Formula	Space group	Case	measured	Functional	Remark	Theoretical energy band gap [eV]
CdMn$_3$Se$_2$Te$_2$	R3m	at 1 GPa	-	HSE06	not the ground state; doubtful	0.9
Pb3CdS4	R-3m	-	-	GW (G₀W₀@r2SCAN)	-	1.0
HfSnS4	P2/m	on the lattice of SnPtS4	-	SCAN	-	0.0
S	I4/mmm	at 2 GPa	S (Fddd) at ambient pressure: band gap 2.5 eV	HSE06+D3(BJ)	-	0.0
ordered Hf$_{0.8}$Ti$_{0.2}$SSe	P3m1	+2% (0001) biaxial strain	-	r2SCANh	-	0.9
Ag4In4Se5S3	P1	-1% biaxial strain in the (001) plane	-	GW (G₀W₀@r2SCAN)	-	1.0
Ba2CdSe2F2	P-4m2	-	-	HSE06	-	2.9
C$_{10}$H$_{14}$O$_4$Pt	P-1	under biaxial strain of +1% in the (001) plane, other dimensions fixed	-	r2SCAN0	-	4.5